formula	system	theory	remark	∫(ρ↑ − ρ↓) dV over the atom's Voronoi cell [electrons]
monoclinic HfO2	lutetium atom occupying a hafnium lattice site paired with a silicon atom occupying a hafnium lattice site, charge 0, spin 1/2, about C1 symmetry, nucleus: Hf with 7 O at 2.05 to 2.23 Å, 2.16 Å from the atom with the most spin	DD-PBE0 on HSE06 geometries	a lower, rearranged state exists	-0.004